Formula, Case, Method, Remark, Smallest-magnitude principal value of the ¹¹¹Cd hyperfine tensor [MHz], Principal component of the ¹¹¹Cd A tensor intermediate in absolute value [MHz], Cadmium-111 principal hyperfine constant largest in magnitude [MHz]
β-Si3N4, "Cd on the Si site, charge 0, spin 1, about Cs symmetry, nucleus: Cd with 4 N at 2.03 to 2.13 Å, part of the defect, 2.1 Å from the atom with the most spin", HSE06, the isotropic part lacks core polarization, 115, 132, 140